Computed values

According to LAK on r2SCAN geometries, a Zn atom (bonded to 4 O; 3.78 Å from the defect) at an O vacancy (charge 0; the missing O was bonded to 1 In, 1 Ga and 2 Zn; nearest metals Ga at 1.7 Å, Zn at 1.7 Å, Zn at 1.9 Å, In at 2.8 Å and Ga at 3.5 Å) in amorphous In-Ga-Zn oxide (In:Ga:Zn = 1:3:6) (remark: such values missed their lab check; a learned potential made the glass) has a quadrupole coupling C_Q of ⁶⁷Zn of 17.0 MHz.
According to ωB97M-V/SMD//B3LYP-D4 with no outer waters, the aqueous conversion of [Zr(C2H3O2)(OH)(H2O)6]²⁺ (dodecahedral, singlet, ligand bound by 1 carboxyl O) to [Zr(C2H3O2)(OH)(H2O)5]²⁺ (dodecahedral, singlet, ligand bound by 2 carboxyl O) (balanced by liquid water; ligand, in any protonation state: acetate) (remark: not checked against measurements) has a standard Gibbs energy change at 25 °C of -21.4 kJ/mol.
According to PBE0-D3(BJ)//ωB97X-D3(BJ), gaseous HfCl2(NMe2) (name: dichloro(dimethylamido)hafnium) (remark: not checked against measurements) has a vertical ionization energy of 7.01 eV, an adiabatic ionization energy of 6.80 eV, a vertical electron affinity of 0.67 eV, an adiabatic electron affinity of 0.72 eV and an anion vertical detachment energy of 0.88 eV.
According to PBEsol ΔSCF on r2SCAN geometries, the complex formed by interstitial Ga and As at the N position in wurtzite gallium nitride (P63mc) (charge +1, atom: N with 4 Ga at 1.97 Å, 2.8 Å from the defect) (remark: such values missed their lab check) has a core-level N 1s binding-energy shift (relative to the perfect crystal) of 0.44 eV.
According to LAK on r2SCAN geometries, a Ga atom (bonded to 4 O; 2.94 Å from the defect) at interstitial H (charge +1; as a hydroxyl; nearest metals Zn at 2.3 Å, Zn at 2.4 Å, In at 2.6 Å, Zn at 2.7 Å and Ga at 2.9 Å) in low-density non-crystalline InGaZnO4 (mass density 4.75 g/cm³) (remark: such values missed their lab check; a learned potential made the glass) has a quadrupole coupling C_Q of ⁷¹Ga of -18.4 MHz.
At the r2SCAN+rVV10//rev-vdW-DF2 level, the elementary step CH3C(CH)N* → CH3CCH* + N* at the Co/Si-terminated (100) surface of CoSi (remark: the same calculation in rev-vdW-DF2 missed its lab check; the slab's lower magnetic state isn't used) shows an activation barrier from the adsorbed reactant of 1.56 eV.
According to r2SCAN meta-GGA, the O-site F dopant in amorphous InGaZnO (In/Ga/Zn = 1/3/2) (oxygen position formerly bound to one gallium (1.85 Å) and two indium atoms (2.09, 2.09 Å)) (remark: a learned potential made the glass; not checked against measurements; one site in one model) has a reaction energy of filling the O vacancy (negative if favourable) (from ½F2, charge 0 when empty and +1 when filled, Fermi level at the conduction band minimum) of -4.37 eV and a reaction energy of filling the O vacancy (negative if favourable) (from ½F2, charge +2 when empty and +1 when filled, Fermi level at the conduction band minimum) of -4.12 eV.
According to RPBE//rev-vdW-DF2, the (103) surface of Al3Ti (I4/mmm) (outer planes as cut: Al/Al/Al/Ti at depths of 0.0/0.6/1.1/1.7 Å, axes: 3.8 × 3.8 × 8.6 Å) (remark: not checked against measurements) has a work function of 3.8 eV.
At the r2SCAN-D4//ωB97X-D3(BJ) level, the gas-phase oxidative addition of NH3 to IrH(CO)3 to form IrH2(NH2)(CO)3 (remark: the same calculation in ωB97M-V missed its lab check on activation energies) shows an activation enthalpy at 298 K (from separated reactants, singlet path) of 112.6 kJ/mol.
At the PBE0-D3(BJ)//ωB97X-D3(BJ) level, gaseous WHF4 (name: tetrafluorohydridotungsten) (remark: not checked against measurements) shows a vertical ionization energy of 9.56 eV, an adiabatic ionization energy of 8.88 eV, a vertical electron affinity of 1.58 eV, an adiabatic electron affinity of 2.24 eV and an anion vertical detachment energy of 2.85 eV.
According to DFT-LDA, charge-compensated Gd-doped tetragonal HfO2 (P42/nmc) with Gd on 6.25% of cation sites and vacancies on 1.56% of O sites (in-plane lattice fixed to the polar phase's (001) plane at -2% biaxial strain, most stable orientation of this phase, one Hf30Gd2O63 special quasirandom structure) (remark: not checked against measurements; 4f levels left out) has a calculated band gap (counting any defect levels) of 4.1 eV.
At the rev-vdW-DF2 level, a vacancy–adatom pair (V_Mo with an adjacent H adatom) in isolated single-layer 2H-MoSe2 shows a most stable charge with Fermi level in mid gap of 0.00 e.
According to PBEsol ΔSCF on r2SCAN+rVV10 geometries, an N atom (bonded to 2 C and Ta; one of 3 alike) of intact adsorbed Ta(NMe2)5 on unpassivated silicon (100) in the p(2×2) tilted-dimer structure (areal coverage of 0.85 per square nanometer) (remark: its lab check passed, but had no case like this; partly dissociated, with a bond stretched by over 18%; at best metastable, as a reacted form is lower; less sure, as electrons probably drifted into a level that the hole pulls down) has a core-level N 1s binding energy (from the vacuum level of the adsorbate-free surface, calibrated to one measured line) of 404.85 eV.
According to ωB97M-V//r2SCAN+rVV10, the ligand transfer F* + AlCl(CH3)2 → Cl* + AlF(CH3)2, which hands Cl to a top Al atom (originally bonded to 3 O and 3 F; already with 1 Cl in place of as many F) on surface-fluorinated α-Al2O3(0001), 15.3 F nm⁻² (in-plane supercell area: 1.37 nm2) (remark: not checked against measurements; a surface atom is also pulled from its site) has a reaction energy (from the separated reactants to the adsorbed products, before desorption) of 0.47 eV.
According to HSE06 ΔSCF on r2SCAN+rVV10 geometries, a surface O atom (bonded to 3 Y; 0.6 Å below the surface's top heavy atom; one of 9 alike) of hydroxylated bixbyite Y2O3(111) surface with 3.1 bridging OH groups per nm² (remark: its lab check passed, but had no case like this) has a core-level O 1s binding energy (from the vacuum level, calibrated to one measured line) of 532.45 eV and a core-level O 1s binding-energy shift (relative to the substrate's own line) of -0.35 eV.
According to RPBE, the [1-10](118) symmetric tilt grain boundary in C11b-type WSi2 (remark: not checked against measurements) has a work of separation of 2.70 J/m².
According to optB88-vdW//r2SCAN+rVV10, H2O adsorbed on a full inhibitor layer of acetic acid (bound by AcOH + OH* → C2H3O2* + H2O; 3.9 per nm²) on amorphous Ta2O5 with 4.7 OH per nm² (1.27 nm² cell) (remark: r2SCAN+rVV10 missed its lab check on layers' densities and losses; includes a rearrangement of the surface; one patch of a glass that a learned potential made; the reference surface relaxed to a lower form; the slab has a lower form) has a molecular adsorption energy (negative if bound) of -1.08 eV.
According to rev-vdW-DF2//r2SCAN+rVV10, atomic O adsorbed on bare α-quartz SiO2(0001), closed by siloxane bridges (coverage 0.70 per nm²) (remark: not checked against measurements) has an adsorption energy (negative if bound) of -0.12 eV and an adsorption energy (against half a free O2 molecule) of 2.96 eV.
According to ωB97M-V/SMD//B3LYP-D4, the aqueous cleavage of the Si-O bond of Si(OSiH3)(CH3)2-OSiH3 (a cluster model of a low-k organosilicate) by HF2⁻ (3 further explicit waters, etchant at 1 mol/L, associative path) (remark: this method missed its lab check) has a Gibbs energy of the reactant complex relative to the separated reactants (25 °C) of 32.3 kJ/mol, a Gibbs energy of the first transition state relative to the separated reactants (Si-F forms, 25 °C) of 79.5 kJ/mol, a Gibbs energy of the intermediate relative to the separated reactants (adduct, 25 °C) of 55.5 kJ/mol, a Gibbs energy of the second transition state relative to the separated reactants (Si-O breaks and H transfer, 25 °C) of 69.0 kJ/mol and a Gibbs energy of the product complex relative to the separated reactants (25 °C) of 30.5 kJ/mol.
According to GGA-PBEsol, perovskite SrTiO3 with 3 Y for Sr and 3 Al for Ti in 8 formula units (one quasi-random cell, stress-free, space group P1, pseudocubic axes a ≤ b ≤ c) (remark: not checked against measurements; omits the quantum motion that keeps real SrTiO3 non-polar; includes local shifts around the defects) has a mean polar displacement of Ti along a of 0.004 Å, a mean polar displacement of Ti along b of 0.032 Å and a mean polar displacement of Ti along c of 0.029 Å.
At the r2SCAN meta-GGA level, C at an interstitial site in m-zirconia (most stable configuration of each charge state) (remark: not checked against measurements) shows a relaxation volume (charge +4, Fermi level at the valence band top) of 17.7 Å³, a relaxation volume (charge +4, Fermi level at the conduction band bottom) of 18.2 Å³, a slope of the formation energy with tensile biaxial strain in the (001) plane (charge +4, Fermi level at the valence band top) of 20 meV/% and a slope of the formation energy with tensile strain under uniaxial stress along [100] (charge +4, Fermi level at the valence band top) of -67 meV/%.
According to r2SCAN+rVV10, dichlorobis(cyclopentadienyl)hafnium adsorbed on clean Cu(111) (0.88 nm² periodic slab model) has a molecular adsorption energy (negative if bound) of -1.00 eV.
According to ωB97M-V/SMD//B3LYP-D4 with 12 explicit outer waters, aqueous [GeF2(OH)2(H2O)2] (octahedral, singlet) has a total intrinsic atomic orbital charge on the outer waters of 0.15 e.
At the ωB97M-V/SMD//B3LYP-D4 level, the aqueous cleavage of the Si-O bond of Si(OH)3-OCH3 (a cluster model of deposited SiO2) by HF (3 further explicit waters, etchant at 1 mol/L, associative path) (remark: this method missed its lab check) shows a gas-phase electronic part of the Gibbs energy barrier at 25 °C of -15.5 kJ/mol, a continuum solvation part of the Gibbs energy barrier at 25 °C of 11.7 kJ/mol, a zero-point part of the Gibbs energy barrier at 25 °C of 13.3 kJ/mol, a thermal enthalpy part of the Gibbs energy barrier at 25 °C of -3.5 kJ/mol and an entropic (-TΔS) part of the Gibbs energy barrier at 25 °C of 57.5 kJ/mol.